crystal	theory	remark	result
the gas-phase reaction [CaEt2]2 → 2 CaEt2	PBE0-D3(BJ)	not checked against measurements	heat of dissociation at 298 K 245.2 kJ mol⁻¹; molar reaction entropy Δ_rS_m at 298 K and 1 bar 209 J/(mol K)
gas-phase reaction [In(OH)]2 → 2 In(OH)	PBE0-D3(BJ)	not checked against measurements	heat of dissociation at 298 K 147.5 kJ mol⁻¹; molar reaction entropy Δ_rS_m at 298 K and 1 bar 163 J/(mol K)
gas-phase reaction [Mg(nPr)2]2 → 2 Mg(nPr)2	ωB97M-V//PBE0-D3(BJ)	not checked against measurements	heat of dissociation at 298 K 115.2 kJ mol⁻¹; ΔGr at 298 K and 1 bar 55 kJ mol⁻¹; ΔGr at 500 K and 1 bar 12 kJ mol⁻¹; ΔGr at 700 K and 1 bar -30 kJ mol⁻¹
gas-phase reaction [W(OEt)5]2 → 2 W(OEt)5	ωB97M-V//PBE0-D3(BJ)	not checked against measurements; a ground state's spin is unsure	heat of dissociation at 298 K 168.9 kJ mol⁻¹; ΔGr at 298 K and 1 bar 94 kJ mol⁻¹; ΔGr at 500 K and 1 bar 45 kJ mol⁻¹; ΔGr at 700 K and 1 bar -3 kJ mol⁻¹
gas-phase reaction [AlH2Cl]2 → 2 AlH2Cl	r2SCAN-D4//PBE0-D3(BJ)	not checked against measurements	heat of dissociation at 298 K 134.5 kJ mol⁻¹
gas-phase reaction [Y(NEt2)3]2 → 2 Y(NEt2)3	ωB97M-V//PBE0-D3(BJ)	not checked against measurements	heat of dissociation at 298 K 222.0 kJ mol⁻¹; ΔGr at 298 K and 1 bar 158 kJ mol⁻¹; ΔGr at 500 K and 1 bar 114 kJ mol⁻¹; ΔGr at 700 K and 1 bar 71 kJ mol⁻¹
the gas-phase reaction [ZnH(NEt2)]2 → 2 ZnH(NEt2)	ωB97M-V//PBE0-D3(BJ)	not checked against measurements; unsure, as CCSD(T) disagrees	heat of dissociation at 298 K 127.3 kJ mol⁻¹; ΔGr at 298 K and 1 bar 72 kJ mol⁻¹; ΔGr at 500 K and 1 bar 34 kJ mol⁻¹; ΔGr at 700 K and 1 bar -3 kJ mol⁻¹
the gas-phase reaction [SrMe2]2 → 2 SrMe2	PBE0-D3(BJ)	not checked against measurements	heat of dissociation at 298 K 217.1 kJ mol⁻¹; molar reaction entropy Δ_rS_m at 298 K and 1 bar 176 J/(mol K)
gas-phase reaction [BeH2]2 → 2 BeH2	PBE0-D3(BJ)	not checked against measurements	heat of dissociation at 298 K 144.9 kJ mol⁻¹; molar reaction entropy Δ_rS_m at 298 K and 1 bar 119 J/(mol K)
gas-phase reaction [InMe2Et]2 → 2 InMe2Et	CCSD(T)//PBE0-D3(BJ)	-	heat of dissociation at 298 K 43.1 kJ mol⁻¹
gas-phase reaction Mo2O4Br4 → 2 MoO2Br2	PBE0-D3(BJ)	not checked against measurements	298 K dissociation enthalpy 25.1 kJ mol⁻¹; ΔrS at 298 K, 1 bar 174 J/(mol K)
gas-phase reaction [InMe3]2 → 2 InMe3	r2SCAN-D4//PBE0-D3(BJ)	-	heat of dissociation at 298 K 39.8 kJ mol⁻¹
gas-phase reaction [NiCl2]2 → 2 NiCl2	PBE0-D3(BJ)	not checked against measurements; a ground state's spin is unsure	heat of dissociation at 298 K 131.2 kJ mol⁻¹; molar reaction entropy Δ_rS_m at 298 K and 1 bar 146 J/(mol K)
the gas-phase reaction [ZnH(OEt)]2 → 2 ZnH(OEt)	PBE0-D3(BJ)	not checked against measurements	heat of dissociation at 298 K 159.9 kJ mol⁻¹; molar reaction entropy Δ_rS_m at 298 K and 1 bar 184 J/(mol K)
gas-phase reaction [AlEt3]2 → 2 AlEt3	r2SCAN-D4//PBE0-D3(BJ)	-	heat of dissociation at 298 K 101.9 kJ mol⁻¹
gas-phase reaction [Al(tBu)3]2 → 2 Al(tBu)3	r2SCAN-D4//PBE0-D3(BJ)	the dimer is a loose pair	heat of dissociation at 298 K 43.0 kJ mol⁻¹
gas-phase reaction Ta3F15 → 3 TaF5	RPBE//PBE0-D3(BJ)	not checked against measurements	298 K dissociation enthalpy 70.7 kJ mol⁻¹
gas-phase reaction [GaH2(vinyl)]2 → 2 GaH2(vinyl)	ωB97M(2)//PBE0-D3(BJ)	not checked against measurements	heat of dissociation at 298 K 87.9 kJ mol⁻¹
gas-phase reaction [Sc(NCO)3]2 → 2 Sc(NCO)3	PBE0-D3(BJ)	not checked against measurements	heat of dissociation at 298 K 217.1 kJ mol⁻¹; molar reaction entropy Δ_rS_m at 298 K and 1 bar 190 J/(mol K)
the gas-phase reaction [BCl2I]2 → 2 BCl2I	PBE0-D3(BJ)	not checked against measurements; the dimer is a loose pair	heat of dissociation at 298 K 12.1 kJ mol⁻¹; molar reaction entropy Δ_rS_m at 298 K and 1 bar 153 J/(mol K)
gas-phase reaction [La(NHMe)3]2 → 2 La(NHMe)3	r2SCAN-D4//PBE0-D3(BJ)	not checked against measurements	heat of dissociation at 298 K 183.9 kJ mol⁻¹
the gas-phase reaction [AgI]2 → 2 AgI	PBE0-D3(BJ)	not checked against measurements	heat of dissociation at 298 K 189.6 kJ mol⁻¹; molar reaction entropy Δ_rS_m at 298 K and 1 bar 144 J/(mol K)
gas-phase reaction [InMe2(NH2)]2 → 2 InMe2(NH2)	ωB97M(2)//PBE0-D3(BJ)	not checked against measurements	heat of dissociation at 298 K 208.6 kJ mol⁻¹
gas-phase reaction [BCl3]2 → 2 BCl3	r2SCAN-D4//PBE0-D3(BJ)	not checked against measurements; the dimer is a loose pair	heat of dissociation at 298 K 7.3 kJ mol⁻¹